Al(CH3)Cl adsorbed on the Mo(110) surface; RPBE//rev-vdW-DF2 (remark: the same calculation in rev-vdW-DF2 missed its lab check; a pose with a barely broken bond is lower; some starts fell apart, so it may be short-lived); ΔEf [Al(s), CH4(g), HCl(g), H2(g) reference] -1.13 eV
substitutional fluorine impurity (F_O) in amorphous In-Ga-Zn-O of composition In:Ga:Zn = 2:1:2, EF at CBM, vs. ½F2 and ½O2, original O-site coordination: 1 Ga (1.90 Å) + 2 In (2.04, 2.11 Å); DFT-r2SCAN (remark: a learned potential made the glass; not checked against measurements; one site in one model); formation energy in charge state +1 -1.48 eV
interstitial O near the interface of amorphous SiO2 on amorphous InGaZnO4, 6.2 Å into the amorphous InGaZnO4 from interface 2, bonded to 1 In + 1 O + 1 Zn at charge +2, bonded to 2 Ga + 1 In + 1 Zn at charge -2, Fermi level at the VBM of amorphous InGaZnO4, against O2 molecules; DFT-HSE06 (remark: one site in one model; not converged with the cell's size; an unsure charge correction; not checked against measurements); defect formation energy in charge state +2 -1.36 eV
amorphous InGaZnO4 containing an F_i defect, site where it relaxes to a fluoride ion in the -1 charge state, F coordinated to Ga (1.93 Å) and In (2.13 Å), Fermi level at the CBM, relative to ½F2; DD-PBE0 (remark: a learned potential made the glass; not checked against measurements; one site in one model); formation energy in charge state -1 -3.91 eV
O interstitial in amorphous In-Ga-Zn-O (In:Ga:Zn = 1:4:1), peroxide dumbbell when relaxed at charge 0, O–Ga bonds of 1.95/2.09 Å at one end and 1.92/1.96 Å at the other, εF at CBM, vs. ½O2; DD-PBE0 (remark: a learned potential made the glass; not checked against measurements, and a related check on crystals missed; one site in one model); formation energy in charge state 0 1.34 eV; formation energy in charge state -2 -2.65 eV
dmpd adsorbed on Ru(0001), dmpd: 2,4-dimethylpentadienyl; optB88-vdW//rev-vdW-DF2 (remark: the same calculation in rev-vdW-DF2 missed its lab check); E_f (vs. CH4(g), H2(g)) 4.18 eV
Zn(acac) adsorbed on Cu(111), acac: acetylacetonate; r2SCAN+rVV10//rev-vdW-DF2 (remark: the same calculation in rev-vdW-DF2 missed its lab check); ΔEf [Zn(s), CH4(g), H2O(g), H2(g) reference] 4.65 eV
interstitial O near the interface of amorphous Al2O3 on amorphous InGaZn4O7, 0.3 Å into the amorphous Al2O3 from interface 2, bonded to 1 Al + 1 O at charge 0, bonded to 2 Al + 1 Ga at charge -2, Fermi level at the VBM of amorphous InGaZn4O7, against O2 molecules; DFT-HSE06 (remark: one site in one model; not converged with the cell's size; not checked against measurements); defect formation energy in charge state -1 2.53 eV; defect formation energy in charge state -2 3.98 eV